DFT-HSE06 run on barium strontium tin telluride (Ba3Sr3Sn2Te8) (space group Pm, No. 6) finished: energy of mixing ΔE_mix (reference states: Ba3SnTe4 and Sr3SnTe4, both in space group Pmm2) = 15.00 meV atom⁻¹